DFT-PBEsol gives MnP-type CrP [Pnma] an electronic density of states near the Fermi level (within about 0.2 eV) of 0.816 states/eV per atom.

DFT (LDA) gives the (112̄0) facet of rhombohedral Al₂CS [R3m] (6.9 Å thick layer) a VBM depth below vacuum of 5.09 eV.

DFT-PBE gives orthorhombic Fe₂CoNi [Pmmm] a formation enthalpy of 0.00 eV/atom.

DFT-HSE06 predicts that v_Mo (q = 0) in a sheet of MoTe₂ (cell size N_atoms = 36) (remark: doubtful) has a theoretical widest DOS gap near the Fermi level EF of 0.501 eV.

DFT-PBEsol predicts that v_K (q = 0) in tetragonal KCu₄S₃ [P4/mmm] (32-atom supercell, referenced to the pure elements) has an E_form of 2.38 eV.

PET-OMAD-S (machine-learned potential) predicts that Al_Ta (q = 0) in orthorhombic TiTa₂NbAl₁₂ [Pmmm] (32-atom supercell, referenced to the pure elements) has an E_form of 1.85 eV.

DFT-PBEsol predicts that the (010) facet of orthorhombic ZrTi₂N₃ [Immm] (4.4 Å thick layer) has a WF of 2.63 eV.

PW91 predicts that Bi_Te in tetragonal CdZnTe₂ [P4̄m2] (doped with 25% bismuth) (remark: doubtful) has a M_tot per cell of 0.118 μB and a highest spin magnetic moment among all atomic sites of 0.055 μB.

rSCAN gives monoclinic Hf₃Ti₃Mo₂N₄ [C2] (remark: doubtful: it includes the strain energy of another functional's geometry) a formation enthalpy of -1.18 eV/atom.

DFT (LDA) predicts that the (001) facet of orthorhombic WMo₂Si₆ [C222] (6.6 Å thick layer) has a WF of 4.36 eV.

DFT (LDA) predicts that v_Ga (q = 0) in a sheet of GaSe (cell size N_atoms = 64) (remark: doubtful) has an electron affinity of 5.79 eV.

PBE+D3 gives F_O (next to 2 Mg and 4 Zn) in orthorhombic MgZnO₂ [Pmmn] (1-in-16 doping, with -2% equibiaxial strain parallel to (010)) (remark: doubtful: it includes the strain energy of another functional's geometry) an energy of substitution of 1.39 eV.

SevenNet-l3i5+D3(BJ) (machine-learned potential) gives monoclinic Ga₃AlSb₄ [Cm] a Debye temperature derived from elastic moduli of 193.0 K.

r2SCAN+D3(BJ)-ATM predicts that the (001) facet of B1 ScN (15.8 Å thick layer) has a surface energy of 1.58 J m⁻².

DFT-PBEsol gives the (101̄0) facet of hexagonal ZrN [P6₃/mmc] (11.0 Å thick layer) a surface energy of 2.41 J m⁻².

DFT-PBEsol predicts that the (110) facet of half-Heusler TaFeSb (4.2 Å thick layer) has a WF of 4.28 eV.

DFT-PBEsol predicts that hexagonal GaVC₂ [P6₃mc] (remark: without LO-TO splitting) has an ω_max(Γ) of 834 1/cm.

PET-OMat-S (machine-learned potential) gives the (112̄0) facet of rhombohedral SnSiC₂ [R3m] (6.6 Å thick layer) a surface energy of 1.77 J m⁻².

DFT-PBEsol gives an ultrathin sheet of orthorhombic SbNbTe₄ [Pmn2₁] (2 ML) an electronic density of states near the Fermi level (within about 0.2 eV) of 0.543 states/eV per atom.

DFT-PBEsol gives Geᵢ (q = 0) in rhombohedral GeSi₃ [R3] (cell size N_atoms = 24) a displacement d_max of the most displaced host atom of 1.480 angstrom.

PET-OMat-S (machine-learned potential) gives the (112̄0) facet of hexagonal WSiC₂ [P6₃mc] (6.2 Å thick layer) a surface energy of 1.95 J m⁻².

PET-MAD-S 1.6 (machine-learned potential) predicts that the (001) facet of rock-salt TiN (12.6 Å thick layer) has a surface energy of 1.30 J m⁻².

DFT-PBEsol predicts that the (11-20) surface of layered LiMoO2 [R-3m] (6.9 Å film) has a WF of 3.54 eV.

DFT-PBEsol gives v_N (q = 0) in cubic In₄PN₃ [P4̄3m] (cell size N_atoms = 32) (remark: doubtful: the moment doesn't fit the electron count, so bands are partly filled on this k-mesh) a M_tot per cell of 0.852 μB and a highest spin magnetic moment among all atomic sites of 0.075 μB.